HgAg2SiTe4 in I-42m / PET-OMat-S+D3(BJ) (machine-learned potential) / K_0: 45 GPa
Rb2SeI6 in Fm-3m / HSE06 / V/N: 43 Å^3/atom
Hg2AsI2 in P-1, at p = 6 GPa / M05 / calculated minimum vertical band gap: 2.831 eV
Ba2Pd3 in Immm / HISS / calculated bandgap: 0.0 eV
ordered Ti0.25Hf0.75 in P4/mmm / HSE06 / calculated bandgap: 0.0 eV
ordered MgSn0.5Si0.5N2 in I-42m, uniaxial strain ε = -4.5% along [100] / r2SCAN / lowest zone-center optical phonon frequency (negative if imaginary): 203.0 cm^-1 / mean high-frequency relative permittivity: 4.921 / static refractive index n(0) averaged over directions: 2.218
ordered In0.5Ga0.5 in Fd-3m / HISS+SOC / calculated bandgap: 0.0 eV
ZrMoN2 in P-6m2 / LDA (remark: without LO-TO splitting) / highest Γ-point phonon frequency: 560 cm^-1
LaNiPdAs2 in I-4m2, +1.5% (110) biaxial strain, out-of-plane dimension fixed / LDA / mean density of states in a window of roughly ±0.2 eV centred on E_F: 0.423 states/eV per atom
Y2Sb in P4/nmm / HSE06 / calculated bandgap: 0.0 eV
quaternary Heusler MnCoNiAl / r2SCAN / mean density of states in a window of roughly ±0.2 eV centred on E_F: 0.203 states/eV per atom / average Fermi velocity: 8.013 10⁵ m/s / spin polarization near the Fermi level: 96.17 % / max. atomic spin moment m_s: 3.423 μB
LaPt2Si in R-3m / vdW-DF2 / mean density of states in a window of roughly ±0.2 eV centred on E_F: 0.596 states/eV per atom / average Fermi velocity: 5.481 10⁵ m/s